formula, case, functional, shortest Ir-C bond length to the leaving ligand in the reactant [angstrom], longest Ir-C(leaving ligand) distance in the reactant geometry [angstrom], cumulative Wiberg-Mayer bond order of the leaving ligand to the remaining fragment, Bader charge of the leaving ligand in the reactant [e], electronic dissociation energy to frozen fragments [kJ mol⁻¹]
gas-phase reaction Ir(hfac)(cod) → Ir(hfac) + cod, "cod: 1,5-cyclooctadiene, hfac: hexafluoroacetylacetonato", PBE0-D3(BJ), 2.086, 2.098, 2.35, -0.06, 680
gas-phase reaction Ir(Me-amd)(chd) → Ir(Me-amd) + chd, "Me-amd: N,N'-dimethylacetamidinato, chd: 1,3-cyclohexadiene", PBE0-D3(BJ), 2.077, 2.117, 2.15, -0.23, 610
gas-phase reaction IrCl(cod) → IrCl + cod, "cod: 1,5-cyclooctadiene", PBE0-D3(BJ), 2.041, 2.104, 2.62, 0.00, 630
gas-phase reaction Ir(allyl)(cod) → Ir(cod) + allyl, "cod: 1,5-cyclooctadiene", PBE0-D3(BJ), 2.140, 2.159, 1.28, -0.29, 458
gas-phase reaction Ir(C5Me5)(cod) → Ir(C5Me5) + cod, "cod: 1,5-cyclooctadiene", PBE0-D3(BJ), 2.091, 2.106, 2.23, -0.39, 712
gas-phase reaction Ir(EtCp)(C2H4)2 → Ir(EtCp)(C2H4) + C2H4, -, PBE0-D3(BJ), 2.101, 2.104, 1.17, -0.21, 349